- Bi$_{2}$Te$_{4}$O$_{11}$ in P2$_{1}$/c, no. 14, N substitutional on O, at (0.37, 0.52, 0.04) on a 4e lattice site: r2SCAN with HSE06 band edges (+2/+3) defect level above the top of the valence band 0.95 eV, (+2/+3) defect level below the bottom of the conduction band 3.11 eV
- Sc$_{2}$Se$_{3}$O$_{10}$ in P2$_{1}$/c, no. 14, interstitial H: DD-RSH-CAM (-1/+1) defect level above the top of the valence band 4.89 eV, (-1/+1) defect level below the bottom of the conduction band 2.85 eV
- V$_{3}$LaO$_{9}$ in P2$_{1}$/m, no. 11, La self-interstitial: r2SCAN with HSE06 band edges (remark: further charges may be stable) (+2/+3) defect level above the top of the valence band 2.68 eV, (+2/+3) defect level below the bottom of the conduction band 1.52 eV
- 3C-SiC, C vacancy neighboring interstitial H: r²SCAN (0/+1) defect level above the top of the valence band 1.62 eV